At the HSE06 level, B substitutional at the S site of freestanding single-layer 2H-MoS2 (remark: a lower bound, as the guest's own compounds aren't counted; not checked against measurements) shows a formation enthalpy of the neutral defect, ΔHf(q = 0), Mo-rich, B chemical potential set by α-B of 2.65 eV and a formation enthalpy of the neutral defect, ΔHf(q = 0), S-rich, B chemical potential set by α-B of 4.11 eV.
At the HSE06 level, OH on Se's site in free-standing monolayer 1T-SnSe2 (remark: depends on the cell's size; not checked against measurements) shows a formation energy when neutral (from O2 gas, H2 gas and solid Se) of -1.64 eV.
At the HSE06 level, isolated Pt adatom on an unsupported InSe monolayer (remark: a hybrid suits the metal reservoir poorly; not checked against measurements) shows an E^f[D^0] with fcc Pt as the Pt reservoir of 1.33 eV.
According to r2SCAN+rVV10, substitutional defect H_Se in an unsupported 1T-HfSe2 sheet one monolayer thick (remark: depends on the cell's size; a lower bound, as the guest's own compounds aren't counted; not checked against measurements) has a formation energy in charge state 0, Hf-rich conditions, with H in equilibrium with H2 gas of 0.26 eV and a formation energy in charge state 0, Se-rich conditions, with H in equilibrium with H2 gas of 2.46 eV.
According to r2SCAN+rVV10, Ir on Pt's site in free-standing monolayer 1T-PtSe2 (remark: a lower bound, as the guest's own compounds aren't counted; not checked against measurements) has a formation energy of the neutral defect under Pt-rich conditions, with μ_Ir referenced to fcc Ir of 0.91 eV and a formation energy of the neutral defect under Se-rich conditions, with μ_Ir referenced to fcc Ir of -0.16 eV.
At the rev-vdW-DF2 level, Cu on S's site in free-standing monolayer 2H-WS2 (remark: not checked against measurements) shows a formation energy when neutral (from fcc Cu and α-S) of 3.86 eV.
According to HSE06, Mo-for-S substitution in a suspended 2H Janus MoSSe monolayer (remark: not checked against measurements) has a formation energy in the neutral charge state (chemical potentials from bcc Mo and α-S) of 5.14 eV.
At the HSE06 level, an adatom of F on free-standing monolayer GaTe (remark: the same atoms are lower as another defect; not checked against measurements) shows an uncharged-defect formation energy (μ from F2 gas) of -1.51 eV.
According to r2SCAN+rVV10, H on N's site in free-standing monolayer h-BN (remark: depends on the cell's size; not checked against measurements) has a formation energy when neutral (from H2 gas and N2 gas) of 6.23 eV.
At the HSE06 level, substitutional defect Mo_Zr in an unsupported 1T-ZrSe2 sheet one monolayer thick (remark: not checked against measurements) shows a formation energy when neutral (from bcc Mo and hcp Zr) of 3.82 eV.
At the r2SCAN+rVV10 level, C_Se in freestanding 1L WSe2 (2H phase, biaxial strain ε = +4%) (remark: not checked against measurements) shows a formation energy when neutral (from graphite and solid Se) of 3.26 eV.
At the rev-vdW-DF2 level, Re substitutional at the Mo site of freestanding single-layer 2H-MoSe2 (remark: not checked against measurements) shows an E_form (neutral, hcp Re and bcc Mo references) of 1.85 eV.
According to r2SCAN+rVV10, Rh_Pd in a penta-PdSe2 single layer without substrate (remark: not checked against measurements) has a formation energy when neutral (from fcc Rh and fcc Pd) of 0.75 eV.
According to HSE06, a vacancy on the Sn site of free-standing puckered single-layer SnS (remark: not checked against measurements) has a formation enthalpy of the neutral defect relative to α-Sn of 1.38 eV, a formation energy in charge state 0 with the chemical potentials at the Sn-rich limit of 1.38 eV and a formation energy in charge state 0 with the chemical potentials at the S-rich limit of 0.57 eV.
According to HSE06, isolated C adatom on an unsupported 1T-SnS2 monolayer (remark: the same atoms are lower as another defect; not checked against measurements) has a formation energy when neutral (from graphite) of 4.57 eV.
At the HSE06 level, Cl substituting for N in an isolated β-ZrNCl monolayer (remark: depends on the cell's size; the same atoms are lower as another defect; not checked against measurements) shows a formation energy when neutral (from Cl2 gas and N2 gas) of 3.78 eV.
At the r2SCAN+rVV10 level, a vacancy of Te beside a vacancy of Te across the layer in free-standing monolayer 2H-WTe2 (remark: not checked against measurements) shows an E_form of the neutral state, Te-rich limit (μ_Te = bulk Te) of 3.95 eV.
At the r2SCAN+rVV10 level, Ti substitutional at the Te site of freestanding single-layer 2H-MoTe2 (remark: not checked against measurements) shows a formation energy when neutral (from hcp Ti and solid Te) of 2.06 eV.
At the HSE06 level, substitutional Al on the Ga site in freestanding GaS monolayer (remark: a lower bound, as the guest's own compounds aren't counted; not checked against measurements) shows a formation energy of the neutral defect under Ga-rich conditions, with μ_Al referenced to fcc Al of -0.55 eV and a formation energy of the neutral defect under S-rich conditions, with μ_Al referenced to fcc Al of -2.10 eV.
At the HSE06 level, isolated Pd adatom on an unsupported 1T-HfS2 monolayer (remark: a hybrid suits the metal reservoir poorly; not checked against measurements) shows an E^f[D^0] with fcc Pd as the Pd reservoir of 0.22 eV.
According to HSE06, substitutional defect F_S in an unsupported 1T-PtS2 sheet one monolayer thick (remark: a hybrid suits the metal reservoir poorly; a lower bound, as the guest's own compounds aren't counted; not checked against measurements) has a formation energy in charge state 0, Pt-rich conditions, with F in equilibrium with F2 gas of -1.27 eV and a formation energy in charge state 0, S-rich conditions, with F in equilibrium with F2 gas of -0.55 eV.
According to rev-vdW-DF2, substitutional Br on the Se site in freestanding GaSe monolayer (remark: not checked against measurements) has a neutral-defect formation energy with μ_Br and μ_Se from solid Br and solid Se of 1.27 eV.